Calculated properties

compound & space group & theory & result \\
\hline
TiFe$_2$Al & P4/mmm, tetragonal & BEEF-vdW & electronic density of states near the Fermi level (within about 0.2 eV) 0.949 states/eV per atom; average Fermi velocity 2.378 10⁵ m/s; spin polarization near the Fermi level -57.08 %; maximum site-projected spin moment 0.455 μ_B; MAE (positive for easy axis) 0.008 meV atom⁻¹; MAE per unit volume (positive for easy-axis anisotropy) 0.109 MJ/m³ \\
C$_2$H$_6$O$_2$S & Cmcm, orthorhombic & LAK & directionally averaged hole effective mass (harmonic mean) 2.066 m₀ \\